DFT results

| formula | symmetry | theory | result |
|---|---|---|---|
| orthorhombic Mg5Pt6Rh | Immm | DFT (r2SCAN) | density of states at the Fermi energy including spin-orbit interaction 0.40 per eV per atom; cohesive energy with SOC 4.44 eV/atom |
| cubic FeGeO6Sr2 | Fm-3m | r²SCAN+U | number of 2p electrons per oxygen atom in filled states 5.1; occupied O 2p band center relative to the Fermi level -2.37 eV |
| triclinic Cu2HK3O14P4 | P-1 | hybrid DFT (HSE06) | calculated VBM–CBM gap 4.41 eV |
| V2Ni2Pd | P4/mbm | DFT (r2SCAN) | heat of formation -0.16 eV/atom |